Computed values

GW (G0W0@r²SCAN) gives ordered SnTe0.25S1.75 in P3m1, trigonal a computed smallest direct gap of 1.822 eV.

hybrid DFT (HSE06) gives InSeO3F(0 1 0) in P-1, triclinic (12.4 Å thick film) a computed smallest direct gap of 4.740 eV.

hybrid DFT (HSE06) predicts that Cd2HgSSe2(11-20) in P3m1, trigonal (10.6 Å thick film) has a computed smallest direct gap of 1.752 eV.

HLE16 gives CsTl2NbTe4(1 0 0) in I-42m, tetragonal (12.3 Å thick film) a computed smallest direct gap of 0.933 eV.

DFT (r2SCAN) gives a slab model of the (001) surface of GeO2 (approximately 10 Å thick, with S on the outermost O sites) a computed smallest direct gap of 2.630 eV.

hybrid DFT (HSE06) gives K2Pd3Te4(0 0 1) in Fmmm, orthorhombic (13.5 Å thick film) a computed smallest direct gap of 1.267 eV.

TASK gives In2GeS in I-42d a computed smallest direct gap of 0.879 eV.

hybrid DFT (HSE06) predicts that KN3 in R-3m has a computed smallest direct gap of 5.657 eV.